Calculated properties

cubic GaAs, O_{As}-Hᵢ associate, charge +2, Cs symmetry, local vibrational mode: the highest of 5, mainly a stretch of O-H / r²SCAN / harmonic frequency ω 3602 1/cm / harmonic frequency calculated in the 64-atom host supercell with one k-point 3610 1/cm / harmonic frequency with the defect's H replaced by D 2621 1/cm / harmonic wavenumber after ¹⁶O → ¹⁸O isotopic substitution of the defect's oxygen 3590 1/cm
cubic In₂O₃, Re_{In}, In site in a shell of 6 O, mean radius 2.18 Å, charge states +2 and +1 with net moments of 2 μB and 3 μB respectively, the +2 state being metastable / HISS + one-dimensional multiphonon theory with HSE06 coupling (remark: the host also self-traps holes; from an extrapolated curve; the repulsion is overstated; depends on where the coupling is taken; such values missed their lab check badly, and real capture can be far faster) / hole capture cross section by direct multiphonon emission at 300 K for the defect in charge state +1 7.6e-24 cm²
non-crystalline InGaZnO₄, O atom (bonded to 1 Ga and 3 Zn; 3.96 Å from the defect) at an O vacancy holding one H (charge -1; as H on metal; the missing O was bonded to 1 Ga and 3 Zn; nearest metals Zn at 1.6 Å, Zn at 1.8 Å, Ga at 1.9 Å, Zn at 2.0 Å and In at 3.4 Å) / r²SCAN (remark: such values missed their lab check; a learned potential made the glass; metals trap two of the electrons, and in HSE06 such forms are almost never as stable as charge +1) / oxygen-17 quadrupolar coupling C_Q -2.74 MHz / EFG asymmetry parameter η 0.68
amorphous Ga-Zn mixed oxide with a molar Ga-to-Zn ratio of 2:1, O atom (neighbours Ga at 1.80 Å (which has 4 O), Ga at 1.85 Å (3 O), Zn at 1.91 Å (4 O); 2.83 Å from the defect) at an O vacancy holding two H (charge 0; as two H on metals; the missing O was bonded to 3 Ga; nearest metals Ga at 1.8 Å, Ga at 2.1 Å, Ga at 2.2 Å, Zn at 3.4 Å and Ga at 3.5 Å) / LAK on r²SCAN geometries (remark: such values missed their lab check; a learned potential made the glass) / oxygen-17 quadrupolar coupling C_Q 4.13 MHz / EFG asymmetry parameter η 0.39
a-In–Ga–Zn–O with cation ratio In:Ga:Zn = 1:3:6, O atom (bonded to 2 Ga and 2 Zn; 2.96 Å from the defect) at interstitial H (charge +1; as a hydroxyl; nearest metals Zn at 2.3 Å, Zn at 2.4 Å, Zn at 2.5 Å, Zn at 2.6 Å and In at 2.8 Å) / r²SCAN (remark: not checked against measurements; a learned potential made the glass; includes a lasting rearrangement of the glass; without the cell's charged background, about 0.2 eV higher per unit of positive charge; with the core hole its sign may differ) / initial-state O 1s binding energy relative to the average for oxygen in the defect-free film 0.73 eV / O 1s binding energy shift without final-state effects, relative to the same atom in the absence of the defect -0.10 eV
Ti_2 on clean rutile TiO₂(110), minimum-energy configuration found, non-reacted with the surface / HSE06+D3(BJ)//r²SCAN+rVV10 (remark: the same calculation in r2SCAN+rVV10 missed its lab check; the intact adatom is only metastable; rests on an intact structure that is metastable against reacting with the surface; the program warned about an electronic state; depends on the slab's thickness) / per-atom dissociation energy of the supported cluster into isolated adatoms -0.09 eV / E_(N−1) + E1 − EN (adsorbed clusters and isolated adatom) -0.18 eV
amorphous La2Si2O7, reaction La-O + NH3 → La-NH2 + H-O of one molecule with one La-O bond, at one 2.43 Å bond picked as typical, with the attacked La bonded to 8 O, and the leaving O to 1 Si and 2 La at angles of 108° and 157° to the bond / r²SCAN+rVV10 (remark: a learned potential made the glass; other bonds change too; includes a lasting rearrangement of the glass) / zero-point vibrational energy correction for the pre-reactive complex with respect to the separated molecule and glass 0.14 eV / ZPE correction to the reaction energy (from the gas-phase molecule and pristine glass) 0.10 eV
zircon-type HfSiO₄, Al_{Si}-Ti_{Hf} associate, charge +1, spin 1, about C1 symmetry, nucleus: Ti with 8 O at 1.94 to 2.35 Å, part of the defect, 4.49 Å from the atom with the most spin / PBEsol on HSE06 geometries (remark: transition-metal guests' couplings missed their lab check; much of the isotropic part may be the PAW potential's error; the orbital term is left out, and may be large) / isotropic hyperfine parameter a for ⁴⁷Ti 1.33 MHz
theta-Al₂O₃ [C2/m, no. 12], Ga_{Al}-Mg_{Al} associate, charge +1, spin 1, on the Al site with 4 O at a mean 1.77 Å and the Al site with 6 O at a mean 1.93 Å, about C1 symmetry, nucleus: O with 3 Al at 1.77 to 1.87 Å, 2.63 Å from the atom with the most spin / r²SCAN on HSE06 geometries (remark: in a test radical the isotropic part was over 25% off the all-electron value) / ¹⁷O hyperfine coupling (Axx + Ayy + Azz)/3 -6.52 MHz / A_dip(¹⁷O) (A∥ = A_iso + 2A_dip) -6.44 MHz
bare, unpassivated (10-10) GaN, Al atom (bonded to O and 2 C, and to N of the surface) of intact adsorbed AlMe2(OiPr), at a coverage of 1.01/nm² / r²SCAN+rVV10 (remark: at best metastable, as a reacted form is lower) / length of the Al–O bond 1.86 Å / length of the Al–C bond 1.97 Å / Al(adsorbate)-N(surface) bond distance 1.93 Å / height z (z = 0 at the top heavy atom of the adsorbate-free surface) 1.9 Å
Ni2Si [Pnma], dissolved Ag, rich limits set by the pure elements or spontaneous vacancies, ignoring other compounds / PBEsol on r²SCAN geometries (remark: not checked against measurements; the whole cell distorts, so it may depend on the cell's size; this route is in doubt) / equilibrium interstitial diffusion activation energy Q in the Ni-rich limit, measured from its lowest-energy site 5.44 eV / equilibrium interstitial diffusion activation energy Q in the Si-rich limit, measured from its lowest-energy site 5.15 eV
amorphous In-Ga-Zn oxide (In:Ga:Zn = 3:2:1), Ga atom (bonded to 4 O; 3.95 Å from the defect) at an O vacancy (charge +2; the missing O was bonded to 1 In, 1 Ga and 2 Zn; nearest metals In at 2.2 Å, Zn at 2.3 Å, Ga at 2.5 Å, Zn at 2.6 Å and In at 3.6 Å) / r²SCAN (remark: such values missed their lab check; a learned potential made the glass; includes a lasting rearrangement of the glass) / ⁷¹Ga quadrupolar coupling constant C_Q 12.6 MHz / EFG asymmetry parameter η 0.81